Computed values

crystal  symmetry  case  functional  remark  result
amorphous Ta2O5 with 4.7 OH per 100 Å² of surface  -  reaction HfI4 → HfI3* + I*, at a gas pressure of 10 Pa, in a 1.27 nm² simulation cell  transition-state theory on optB88-vdW//r2SCAN+rVV10  r2SCAN+rVV10 missed its lab check on sticking probabilities; a lower path may exist; includes a surface proton's move; one patch of a glass that a learned potential made; the saddle covers only part of the step; the slab has a lower form; with estimated vibrations  log10 of the rate constant of the reaction from the adsorbed state in s⁻¹ (250 °C) 3.0
scandium trialuminide  Pm-3m, cubic  Ni substituting for Sc at the (111) antiphase boundary, rigid-body shift (1/2)[1-10]  RPBE on rescaled r2SCAN geometries (VASP)  not checked against measurements; the reference site may not be converged; a lower structure may be missing  segregation energy (on the site nearest the fault plane, negative if bound) -0.427 eV
indium gallium zinc oxide  P2/m, monoclinic  Si atom occupying a Ga lattice site complexed with a Zn antisite on the Ga site (SiGa–ZnGa), Ga and Zn ordered in rows, charge +1, spin 1/2, about C1 symmetry, nucleus: Ga with 5 O at 1.85 to 2.14 Å, 1.94 Å from the atom with the most spin  DD-PBE0 on HSE06 geometries  -  quadrupole coupling eQVzz/h of ⁶⁹Ga 18.2 MHz; net spin on the atom (in its Voronoi cell) -0.010 electrons
F⁻-induced Si–N bond scission in SiF3-NHSiH3 (a cluster representing silicon nitride) in water  -  no further explicit waters, etchant at 1 mol/L, associative path  ωB97M-V/C-PCM//B3LYP-D4  this method missed its lab check; with so few waters the separated reactants lie too high, so the etchant seems too reactive  Gibbs energy of the reactant complex relative to the separated reactants (25 °C) -23.6 kJ/mol; Gibbs energy of the first transition state relative to the separated reactants (Si-F forms, 25 °C) -10.0 kJ/mol; Gibbs energy of the intermediate relative to the separated reactants (adduct, 25 °C) -116.1 kJ/mol; Gibbs energy of the product complex relative to the separated reactants (25 °C) 99.9 kJ/mol
aqueous cleavage of the Si-C bond of Si(OH)3-C≡CH (a cluster model of a low-k film, as made or after a plasma) by acid hydrolysis with H3O⁺  -  3 additional explicit water molecules, 1 M etchant, associative pathway, not the lowest path found  ωB97M-V/SMD//B3LYP-D4  this method missed its lab check; probably too high, as the hydronium must stay beside the bond  Gibbs energy barrier at 25 °C (largest rise from the reactants or any minimum reached first) 153.0 kJ/mol
ruthenium monoaluminide  Pm-3m, cubic  Mn atom occupying an Al lattice site (MnAl)  RPBE + defect scattering theory  not checked against measurements  residual resistivity in the dilute limit 4.89 μΩ cm per at.%
tetragonal (P42/nmc) HfO2 with Ca on 3.12% of the cation sites and compensating vacancies on 1.56% of the O sites  -  clamped to the polar phase's (111) plane at +1% biaxial strain, in its own lowest orientation, one quasi-random Hf31CaO63 cell  DFT-PBEsol  not checked against measurements; the tetragonal cell is distorted, and is tetragonal only on average  mean optical permittivity 5.06
rutile titanium(IV) oxide  -  O vacancy defect (VO), charge +1, spin 1/2, about Cs symmetry, nucleus: Ti with 6 O at 1.87 to 2.02 Å, 2.82 Å from the atom with the most spin  DFT-HSE06  hardly checked against measurements for such a metal; the defect's images may have set the spin's place; its structure isn't quite that of the measured centre; the orbital term is left out, and may be large  axial ⁴⁷Ti hyperfine coupling b (A∥ = a + 2b) -1.38 MHz
Co(0001) with 4.8×10¹⁴ F/cm² on its terrace  -  etch step *CoF + *F → CoF2(g) (the Co is an adatom, and takes F from the terrace), 0.84 nm² surface cell  transition-state theory on r2SCAN+rVV10  not checked against measurements; the products lie above the transition state  log10 of the rate constant of crossing the barrier in s⁻¹ (from the start of the path, 25 °C) 5.2; log10 of the rate constant of crossing the barrier in s⁻¹ (from the start of the path, 250 °C) 8.7; log10 of the rate constant of crossing the barrier in s⁻¹ (from the start of the path, 600 °C) 10.5
non-crystalline In–Ga–Zn oxide with [In]:[Ga]:[Zn] = 1:3:2  -  O atom (bonded to 1 In, 2 Ga and 1 Zn; 2.58 Å from the defect) at an O vacancy holding one H (charge +1; as H on metal; the missing O was bonded to 1 In and 3 Ga; nearest metals Ga at 1.6 Å, Ga at 2.3 Å, In at 2.4 Å, Ga at 2.5 Å and Ga at 3.1 Å)  DFT-r2SCAN  not checked against measurements; a learned potential made the glass; without the cell's charged background, about 0.2 eV higher per unit of positive charge; with the core hole its sign may differ  initial-state O 1s binding-energy shift (relative to its element's mean in the defect-free film) 0.54 eV; initial-state O 1s binding-energy shift (relative to the same atom without the defect) 0.20 eV
alpha-cristobalite SiO2 (101) surface, single silanol coverage 4.9 /nm²  -  reaction La-O-H* + Hf(NMe2)4 → La-O-Hf(NMe2)3* + HNMe2 (next cycle's ligand exchange; following O-H* + LaCp3 → O-La(C5H5)2* + CpH and then O-La(C5H5)2* + H2O → O-La(C5H5)(OH)* + CpH and then O-La(C5H5)(OH)* + H2O → O-La(OH)2* + CpH; the grafted La is bonded to two O and two OH of the surface), 1.63 nm² surface cell  HSE06-D3(BJ)//r2SCAN+rVV10  not checked against measurements; other bonds change too  adsorption energy before reaction (negative if bound) -2.59 eV
the reaction MoCl5(g) + 5/4 CH3OH(g) → Mo(s) + 5/4 CO(g) + 5 HCl(g)  -  -  r2SCAN+rVV10//rev-vdW-DF2  this method missed its lab check, putting depositions too far uphill  electronic reaction energy 3.01 eV; reaction free energy with each gas at 1 bar (200 °C) -0.02 eV; reaction free energy with each gas at 1 bar (300 °C) -0.54 eV; reaction free energy with each gas at 1 bar (400 °C) -1.06 eV